DFT results

With GGA-PBE, we obtain for PbAl2HfO6 (space group No. 123) a lowest q = 0 optical phonon frequency ν_opt (minus sign if imaginary) of -220.5 1/cm, an average ε∞ of 6.269, a long-wavelength index of refraction (isotropic average) of 2.504 and a birefringence (ne − no) of -0.166.
Calculations on gallium(III) phosphide (space group No. 166) (12 GPa) with DFT-LDA yield an a-axis lattice constant of 3.654 angstrom, a cell length c of 18.28 angstrom, a crystal density of 4.747 g/cm3, a mean nearest-neighbour (NN) spacing of 2.199 angstrom, a shortest bond length from Ga to its first coordination sphere of 2.262 angstrom and a largest Ga–ligand distance in the first coordination shell of 2.323 angstrom. Experiment gives GaP (F-43m) at ambient pressure a density of 4.13 g/cm³ (theoretical density).